Computed values

At the DFT (r2SCAN) level, Sr₂ZrRuO₆ (#87) (+3.6% biaxial strain in the (001) plane) shows a magnetic moment per atom of 0.20 μ_B/atom. At the r²SCAN+rVV10 level, MnPS₄ (#12) shows a magnetic moment per atom of 0.67 μ_B/atom. According to WC, ScCrO₃ (#99) (at 3 GPa) has a magnetic moment per atom of 0.59 μ_B/atom. According to DFT (PBE), CsTiBr₃ (#194) has a magnetic moment per atom of 0.23 μ_B/atom.